Computed values

Crystal  Case  Functional  Remark  Segregation-induced change in GB specific resistance [fΩ m²]  Specific resistance [fΩ m²]  Mean reflection coefficient for electrons [%]  G/A (Landauer) [×10¹⁵ S/m²]
Σ7 (321) symmetric tilt boundary about [-111] in CsCl-type RuAl with aluminum in place of ruthenium  boundary loaded with 1.0 solute atoms per nm²  r2SCAN + Landauer transport  this method missed its lab check on pure metals' clean boundaries; may not be converged  0  1.12  60.5  0.5401
Ru-decorated Σ5 (210)[001] symmetric tilt GB in face-centred cubic Ir  occupying Ir lattice sites, 1.21 solutes per nm²  r2SCAN + Landauer transport  this method missed its lab check on pure metals' clean boundaries; the solute hardly binds there; the solute's site lies off the boundary plane; may not be converged  0.027  0.483  49.8  1.032
CsCl-type NiAl Σ3 (112)[1-10] symmetric tilt boundary with W replacing Al  boundary loaded with 1.24 solute atoms per nm²  LAK + Landauer transport  the same calculation in r2SCAN missed its lab check on pure metals' clean boundaries; may not be converged  0.274  0.580  37.8  0.6506
C segregated to the (21-31) twin boundary in hexagonal close-packed Ru  interstitial, 3.21 solute atoms/nm²  LAK + Landauer transport  the same calculation in r2SCAN missed its lab check on pure metals' clean boundaries; may not be converged  -0.062  0.717  52.1  0.7270